Simulation summary

compound; space group; system; functional; derivative of the average ¹⁹F chemical shielding with respect to volumetric strain [ppm per %]; largest span Ω of the ¹⁹F magnetic shielding tensor [ppm]
CsCdInF6; Imma; element: F; r²SCAN-L; 1.00; 79